formula; symmetry; case; theory; remark; result
Pd6Si; P4/mmm; -; HSE06; -; calculated bandgap energy 0.0 eV
Cu2SnSeS2; Cc; -; PBEsol; -; incompressibility 74 GPa
SmNiRuGe2; I-4m2; -; HSE06; doubtful: the run may have ended in a false, metastable or unconverged electronic or spin state; "average DOS within approximately ±0.2 eV of the Fermi level 0.361 states/eV per atom; spin polarization near the Fermi level 33.72 %; largest on-site spin moment 5.804 μB"
LiCoN; Pmn21; -; mBEEF; -; V/N 9 Å^3/atom
MgCd3SSe3; P3m1; under biaxial strain of -4.5% in the (0001) plane; PBEsol; -; V/N 25 Å^3/atom
Al6AsN5; P31m; -; PBEsol; -; incompressibility 166 GPa
Mo3Ag4Cu; P2/m; -; PBEsol; -; "reflectance at 589 nm 62.66 %; refractive index n (λ = 589 nm) 3.272; absorption index k at 589 nm 4.098; refractive index n (λ = 193 nm) 1.306; absorption index k at 193 nm 2.001"
IrMn2Al3; P4/mmm; -; PBEsol; -; V/N 13 Å^3/atom